Q: What does DFT-PBEsol give for Ga3In3P5As in Cm, no. 8 (m/n superlattice, m = 2, n = 2)?
A: The mean In–neighbor distance (4 nearest neighbors) is 2.518 angstrom and the mean Ga–neighbor distance (4 nearest neighbors) is 2.418 angstrom.

Task: estimate the DFT-PBEsol result for In6P5As in Cm, no. 8.
Answer: mean In–neighbor distance (4 nearest neighbors) 2.559 angstrom